Calculated properties

InRh4S8 in F-43m by r2SCAN meta-GGA => mean In Bader volume 19.9 Å^3, mean Rh Bader volume 14.2 Å^3, mean S Bader volume 22.6 Å^3
CdNiF4 in Cmmm by r2SCAN+U => mean Cd Bader volume 14.0 Å^3, mean Ni Bader volume 9.3 Å^3, mean F Bader volume 13.9 Å^3